{"formula": "B2 IrAl", "sg": "Pm-3m, #221", "case": "Pt_Ir center, on 1 of 16 sublattice sites", "xc": "revTPSS", "electronic density of states near the Fermi level (within about 0.4 eV) [states/eV per atom]": 0.417}